Simulation summary

We ran PET-MAD-S 1.6 (machine-learned potential) on the (001) surface of Ti4VN5 (Immm) (7.4 Å film) and found that its surface energy per unit area is 3.03 J/m².